Calculated properties

MnTa2NbS8 (Pmm2)
functional: r2SCAN+rVV10
largest magnetic moment from the spin density integrated over an atomic sphere: 2.52 Bohr magnetons